We ran r2SCAN on Sc4IrPd2 (#166) and found that its 400–700 nm absorption cross section per volume of a sphere in water in the small-particle limit is 22 μm²/μm³ and its 700–1350 nm absorption cross section per volume of a sphere in water in the small-particle limit is 6.4 μm²/μm³. We ran r2SCAN on MgAg4 (I4/m) and found that its atomic volume is 17.4 A^3/atom. When Ba3ZrNb5O12 (#129) is calculated with r2SCAN, the density of electronic states at εF is 0.12 per eV per atom. We ran r2SCAN on inverse Heusler Fe2MnGa and found that its bulk modulus is 153 GPa. We ran r2SCAN on Ba2MgRh4Sb3 (P-4m2) and found that its unsigned quadrupole coupling constant (QCC) of Mg is 4.15 MHz and its maximum magnesium nuclear quadrupole resonance (NQR) frequency is 1.25 MHz. When BiMo2F11 (Ibam) is calculated with r²SCAN+U, the formation enthalpy is -2.66 eV atom⁻¹. We ran r2SCAN on SrPt2In3 (#63) and found that its mean Bader atomic volume of strontium is 20.0 Å³, its mean Bader atomic volume of platinum is 24.8 Å³ and its mean Bader atomic volume of indium is 22.0 Å³. We ran r2SCAN on NaLaCr2O8 (I-4m2) and found that its theoretical VBM–CBM gap is 2.62 eV. When AgPH2Se2 (#12) is calculated with r²SCAN+rVV10, the me* at 13° from a is 0.34 m₀, the b-axis electron effective mass is 0.59 m₀ and the electron mass 13° off the ab-plane normal is 0.88 m₀. When V6FeSn (Pm-3) is calculated with r2SCAN, the intraband plasma frequency is 2.17 eV, the root-mean-square Fermi velocity is 1.64 ×10⁵ m/s and the bulk resistivity × electron mean free path is 19.3 ×10⁻¹⁶ Ω m². When ZrI3 (#193) is calculated with r²SCAN+rVV10, the Re εr at 633 nm wavelength is 5.3 and the Im(ε) at 633 nm is 0.20. We ran r2SCAN on SrScAg2 (#123) and found that its Vzz at the Sr nucleus is -6.80 ×10²¹ V/m², its (Vxx − Vyy)/Vzz at the Sr site is 0.00, its unsigned quadrupole coupling constant (QCC) of Sr is 50.1 MHz, its maximum strontium nuclear quadrupole resonance (NQR) frequency is 8.36 MHz, its Vzz at the Sc nucleus is 1.63 ×10²¹ V/m² and its (Vxx − Vyy)/Vzz at the Sc site is 0.00. We ran r2SCAN on NbNi6Te2 (I4mm) and found that its per-atom electron population of the occupied Nb(4d) states is 4.4, its centroid of the occupied Nb 4d PDOS (EF = 0) is -3.60 eV, its per-atom electron population of the occupied Ni(3d) states is 8.9, its centroid of the occupied Ni 3d PDOS (EF = 0) is -2.30 eV, its per-atom electron population of the occupied Te(5s) states is 1.8 and its centroid of the occupied Te 5s PDOS (EF = 0) is -12.50 eV. When Au5ZnSb (#123) is calculated with r2SCAN, the CIE 1976 lightness is 88, the CIELAB red-green coordinate a* is 0.00, the b* value is 5 and the chroma C* is 5. We ran r²SCAN+rVV10 on Cs4VTe4 (#137) and found that its depth of the opposite-spin VBM below the overall VBM is 0.66 eV and its energy separation between the spin-up and spin-down conduction band minima is 0.97 eV. When La2Fe5C4 (Fmmm) is calculated with r2SCAN, the Vzz at the La nucleus is -19.2 ×10²¹ V/m², the (Vxx − Vyy)/Vzz at the La site is 0.80, the unsigned quadrupole coupling constant (QCC) of La is 95.5 MHz, the maximum lanthanum nuclear quadrupole resonance (NQR) frequency is 19.0 MHz, the Vzz at the C nucleus is 0.75 ×10²¹ V/m² and the (Vxx − Vyy)/Vzz at the C site is 0.16. When CdZn4Te4S (#44) is calculated with r²SCAN+rVV10, the Pugh's ratio B/G is 2.30, the P-wave velocity VP is 3.92 km/s, the transverse speed of sound is 2.06 km/s, the average speed of sound is 2.30 km/s, the Debye temperature θD is 227 K and the amorphous limit of the lattice thermal conductivity is 0.49 W m⁻¹ K⁻¹. We ran r2SCAN on LaNiIO6 (#149) and found that its E(VB) − E(VB−1) in the spin channel of the valence-band maximum is 0.00 eV. We ran r2SCAN on Ti5MoMn6 (#71) and found that its atomic volume is 13.3 A^3/atom. When Sr2Rh5Ga4 (#69) is calculated with r2SCAN, the C44 is 44.0 GPa, the C55 is 57.1 GPa and the C66 is 43.5 GPa. We ran r2SCAN on NiRuS4 (#14) and found that its per-atom electron population of the occupied Ni(3d) states is 8.5, its normalized first moment of the occupied Ni 3d projected density of states about the VBM is -2.88 eV, its per-atom electron population of the occupied Ru(4d) states is 7.1, its normalized first moment of the occupied Ru 4d projected density of states about the VBM is -2.74 eV, its per-atom electron population of the occupied S(3p) states is 4.3 and its normalized first moment of the occupied S 3p projected density of states about the VBM is -5.14 eV. We ran r²SCAN+rVV10 on Tl2RuBr6 (#12) and found that its formation enthalpy is -0.68 eV atom⁻¹. When Mn2Zr3Se8 (#12) is calculated with r²SCAN+rVV10, the b-axis electron effective mass is 0.27 m₀, the electron mass 28° off the ab-plane normal is 0.50 m₀ and the effective mass of electrons at an angle of 6° to [10−1] is 2.4 m₀. When Ce2N2Se (#194) is calculated with r2SCAN, the formation enthalpy is -1.89 eV atom⁻¹. We ran r2SCAN on NbS (I41md) and found that its formation enthalpy is -1.08 eV atom⁻¹. When ZrRh2IrB (P4/mmm) is calculated with r2SCAN, the C11 is 424 GPa, the C12 is 155 GPa, the C13 is 153 GPa, the C33 is 472 GPa, the C44 is 92.2 GPa and the C66 is 86.1 GPa. We ran r2SCAN on Cu3Ag (Pmmm) and found that its mean Bader atomic volume of copper is 11.9 Å³ and its mean Bader atomic volume of silver is 16.1 Å³. We ran r²SCAN+rVV10 on TlThBr5 (Immm) and found that its energy above hull (E_hull) is 141 meV per atom, its cohesive energy is 3.86 eV atom⁻¹, its crystallographic density Dx is 4.33 g/cm3 and its SOC-corrected formation energy is -1.531 eV atom⁻¹. When FeBeSi (#43) is calculated with r2SCAN, the atomic volume is 9.6 A^3/atom. When Y3Te4 (#139) is calculated with r²SCAN+rVV10, the R at λ = 450 nm is 28 %, the R at λ = 550 nm is 27 %, the R at λ = 633 nm is 30 % and the R at λ = 650 nm is 29 %. We ran GW (G₀W₀@r²SCAN) on ZnS (P3m1) and found that its theoretical VBM–CBM gap is 3.65 eV. Experimentally, ZnS (phase not stated) has a band gap of 3.8 eV (n-type). We ran r²SCAN+rVV10 on Ba2GaTeS5 (#36) and found that its Ba 5d PDOS at EF (states/eV/Ba atom) is 0.017, its Ga 4s PDOS at EF (states/eV/Ga atom) is 0.001, its Ga 4p PDOS at EF (states/eV/Ga atom) is 0.003, its Te 5s PDOS at EF (states/eV/Te atom) is 0.003, its Te 5p PDOS at EF (states/eV/Te atom) is 0.25 and its S 3p PDOS at EF (states/eV/S atom) is 0.032.